When Hf3TaN4 (Pm-3m) is calculated with r2SCAN, the net spin moment is 0.00 μB per atom. We ran r2SCAN on ScHf2Ta3C6 (C2/m) and found that its net spin moment is 0.00 μB per atom.